According to DFT-PBEsol, Pt3NiAl4 (P4/mmm) has a density of states within about 0.4 eV of the Fermi level of 0.379 states/eV per atom, a shear modulus (Hill average) of 42.45 GPa, a Young's modulus (Hill average) of 118.7 GPa, an elastic constant C11 of 209.5 GPa, an elastic constant C12 of 184.2 GPa and an elastic constant C13 of 188.2 GPa.
At the DFT (r2SCAN) level, a neutral Pd-on-Zr antisite in Zr3Co2PdAl3 (P31m) (27-atom cell) shows a density of states within about 0.4 eV of the Fermi level of 0.626 states/eV per atom.
At the HSE06+D3(BJ) level, a neutral Ta vacancy (site 2 of 2) in ZrTa2Pt2Se10 (P3m1) (45-atom cell) shows a density of states within about 0.4 eV of the Fermi level of 0.235 states/eV per atom.
According to DFT-PBEsol, a neutral Zr vacancy (site 1 of 3) in rhombohedral Hf2Zr5C7 (R-3m, no. 166) (periodic cell with 42 atoms) has a density of states within about 0.4 eV of the Fermi level of 0.279 states/eV per atom.
According to DFT-PBEsol, the neutral O interstitial in hexagonal CaCuAs (P-6m2, no. 187) (periodic cell with 24 atoms) has a density of states within about 0.4 eV of the Fermi level of 0.261 states/eV per atom.
At the DFT (r2SCAN) level, monoclinic HfPt4Ni3 (C2/m, no. 12) shows a density of states within about 0.4 eV of the Fermi level of 0.805 states/eV per atom, a spin polarisation near the Fermi level of -47.06 % and a largest spin moment on one atom of 0.968 μB.
According to DFT-PBEsol, S substituting for As in rhombohedral BaCu4As2 (R-3m, no. 166) (site fraction 1/8) has a density of states within about 0.4 eV of the Fermi level of 0.282 states/eV per atom.
According to hybrid DFT (HSE06), Lu3Ru2Ge3 (Cmcm) has a density of states within about 0.4 eV of the Fermi level of 0.293 states/eV per atom.